Computed values

We ran DFT-r2SCAN on NaLaSe2 [R-3m] and found that its V/N is 28.5 Å3/atom.

When diaspore-type ScO(OH) is calculated with DFT-r2SCAN, the r2SCAN high-frequency relative permittivity is 3.67.

When KAgPdBr6 [R3] is calculated with an optimally tuned hybrid (PBE-based), the tuned short-range exact-exchange mixing parameter is 35.4 % and the position variance ⟨r²⟩ − ⟨r⟩² of the tuning Wannier function is 1.66 Å².

When Ag(AsF6)F [Imma] is calculated with DFT-r2SCAN, the energy of the lowest non-altermagnetic order relative to the lowest altermagnetic order is 0.0 meV per magnetic atom, the average altermagnetic spin splitting is 0.013 eV and the largest altermagnetic splitting between spin-up and spin-down bands is 0.13 eV.

When NaMoS2 [P-1] is calculated with DFT-r2SCAN, the calculated band-gap energy is 1.06 eV.

We ran DFT-r2SCAN on LaY2Ge6 [Immm] and found that its magnetic moment is 0.00 μ_B/atom.

When K3Ru4P5 [C2/m] is calculated with r2SCAN+rVV10, the E_form is -0.65 eV atom⁻¹.

We ran DFT-r2SCAN on Ni2In-type Rb2S and found that its magnetic moment is 0.00 μ_B/atom.